Q: What does DFT (r2SCAN) give for an In atom (bonded to 5 O; 3.82 Å from the defect) at an O vacancy (charge +2; the missing O was bonded to 2 In and 1 Ga; nearest metals In at 1.9 Å, In at 2.5 Å, Ga at 2.7 Å, Ga at 3.4 Å and In at 3.8 Å) in amorphous InGaZnO4 of low density (4.75 g/cm³) (remark: not checked against measurements; a learned potential made the glass; without the cell's charged background, about 0.2 eV higher per unit of positive charge; with the core hole its sign may differ)?
A: The initial-state In 1s core-level binding energy shift relative to the In average in the defect-free film is -0.34 eV and the ΔE<sub>B</sub>(In 1s, initial state) with respect to the same site in the defect-free cell is -0.14 eV.